Simulation summary

1. orthorhombic nickel monosilicide in Pnma: PBEsol density of states within about 0.2 eV of the Fermi level 0.263 states/eV per atom
2. NbIrSi in Pnma, (001) surface, 10.9 Å film: PW91 density of states within about 0.2 eV of the Fermi level 0.698 states/eV per atom
3. γ-iron disilicide: WC density of states within about 0.2 eV of the Fermi level 0.886 states/eV per atom, mean Fermi velocity 4.057 10⁵ m/s, largest spin moment on one atom 0.000 μB
4. Hf$_2$CN in C2/m, (010) face, 8.1 Å film: r2SCAN (remark: doubtful) density of states within about 0.2 eV of the Fermi level 0.317 states/eV per atom
5. titanium aluminide in P$\bar{6}$m2: PBE density of states within about 0.2 eV of the Fermi level 1.283 states/eV per atom, mean Fermi velocity 2.897 10⁵ m/s
6. Ti$_4$Al$_2$CN in P$\bar{3}$m1, (10$\bar{1}$0) face, 7.9 Å film: PBEsol density of states within about 0.2 eV of the Fermi level 0.727 states/eV per atom
7. HFeSe$_2$ in Pnma, (100) face, 11.9 Å film: PBEsol (remark: doubtful) density of states within about 0.2 eV of the Fermi level 0.749 states/eV per atom
8. TaNbAl6 in C2/m, (010) surface, 9.6 Å film: r2SCAN density of states within about 0.2 eV of the Fermi level 0.394 states/eV per atom
9. CoNiSi$_2$ in P2$_1$, (100) face, 8.8 Å film: LDA density of states within about 0.2 eV of the Fermi level 0.560 states/eV per atom
10. SnSiTe in P4/nmm: LDA density of states within about 0.2 eV of the Fermi level 0.471 states/eV per atom
11. L11 NiCu, (11$\bar{2}$0) face, 6.2 Å film: BLYP density of states within about 0.2 eV of the Fermi level 1.128 states/eV per atom, spin polarisation near the Fermi level -52.22 %, largest spin moment on one atom 0.524 μB
12. HgPBr in Cm, ultrathin sheet, 2 layers: LDA density of states within about 0.2 eV of the Fermi level 0.160 states/eV per atom
13. AuCuSn8 in C222, (010) surface, 11.7 Å film: PBE (remark: doubtful) density of states within about 0.2 eV of the Fermi level 0.516 states/eV per atom
14. CeSn3, (111) film, about 8 Å thick, with Y for the outermost Ce: PBE (remark: doubtful) density of states within about 0.2 eV of the Fermi level 0.813 states/eV per atom
15. ruthenium in Fm$\bar{3}$m, (111) face, 11.0 Å film: WC density of states within about 0.2 eV of the Fermi level 1.298 states/eV per atom
16. B19 MoIr in Pmma, (100) surface, 13.4 Å film: PBE density of states within about 0.2 eV of the Fermi level 0.775 states/eV per atom
17. W2CoNi in Pmmm: PBE density of states within about 0.2 eV of the Fermi level 0.735 states/eV per atom, mean Fermi velocity 3.735 10⁵ m/s
18. AgCoNiAl$_3$ in P3m1: r2SCAN density of states within about 0.2 eV of the Fermi level 0.439 states/eV per atom
19. neodymium gold silicide NdAu2Si2 in I4/mmm: r2SCAN (remark: not the ground state) density of states within about 0.2 eV of the Fermi level 0.670 states/eV per atom, spin polarisation near the Fermi level 60.15 %, largest spin moment on one atom 2.837 μB
20. delta′-LiAl$_3$, (111) face, 11.6 Å film: PBE density of states within about 0.2 eV of the Fermi level 0.418 states/eV per atom
21. Fe$_2$Ni$_3$, film with its surfaces parallel to the (001) planes, about 13 Å thick ({110} on the underlying cubic axes): AM05 density of states within about 0.2 eV of the Fermi level 0.999 states/eV per atom, spin polarisation near the Fermi level -67.26 %, largest spin moment on one atom 2.741 μB
22. TiP-type hafnium phosphide, (11$\bar{2}$0) face, 7.3 Å film: PBEsol density of states within about 0.2 eV of the Fermi level 0.547 states/eV per atom
23. Al, (0001) film, about 12 Å thick: r2SCAN (remark: doubtful) density of states within about 0.2 eV of the Fermi level 0.458 states/eV per atom
24. MnFeTe$_2$ in P$\bar{3}$m1, (10$\bar{1}$0) face, 10.6 Å film: LDA density of states within about 0.2 eV of the Fermi level 0.842 states/eV per atom, spin polarisation near the Fermi level -20.02 %, largest spin moment on one atom 3.380 μB